Calculated properties

Crystal, Space group, Case, Theory, Remark, Result
orthorhombic ordered Sc₀.₅In₀.₂₅Ga₀.₂₅N, Pmm2, -, DFT-LDA, doubtful, directionally averaged hole effective mass (harmonic mean) 0.601 m_0
monoclinic Li₂H₂OS, Pm, -, PBEsol+U, doubtful, directionally averaged hole effective mass (harmonic mean) 0.787 m_0
rhombohedral ScInO₃, R3c, at 20 GPa, DFT-LDA, doubtful, directionally averaged hole effective mass (harmonic mean) 1.912 m_0
Ga3SeS2, C2/m, +0.8% biaxial strain in the (010) plane, DFT-LDA, -, directionally averaged hole effective mass (harmonic mean) 0.302 m_0
hexagonal Sr₅As₃H, P6₃/mcm, -, GGA-PBEsol, -, directionally averaged hole effective mass (harmonic mean) 0.201 m_0
α-zirconium nitride chloride, -, -, PBE+D3(BJ), doubtful, directionally averaged hole effective mass (harmonic mean) 0.671 m_0
hexagonal InGaO3, P63/mmc, +3% uniaxial strain along [0001], GGA-PBE, -, directionally averaged hole effective mass (harmonic mean) 1.746 m_0; E_strain 6.043 meV per atom; axial stress under uniaxial loading (tensile positive) 5.463 GPa
rhombohedral ordered Mg₀.₅Zn₀.₅SnO₃, R3, -, GGA-PBEsol, -, directionally averaged hole effective mass (harmonic mean) 2.003 m_0
rhombohedral CdB₂ZrO₆, R-3, "+2% (0001) biaxial strain, out-of-plane dimension fixed", GGA-PBE, -, directionally averaged hole effective mass (harmonic mean) 1.294 m_0; E_strain 8.923 meV per atom; average in-plane stress (tensile positive) 6.457 GPa
cubic TaPb₂ScO₆, -, -, DFT-LDA, -, directionally averaged hole effective mass (harmonic mean) 0.436 m_0
PbSnPSb, R3m, -, r2SCAN+D3(BJ), -, directionally averaged hole effective mass (harmonic mean) 0.269 m_0
orthorhombic Al₂InN₃, Cmc2₁, -, GGA-PBE, -, directionally averaged hole effective mass (harmonic mean) 0.617 m_0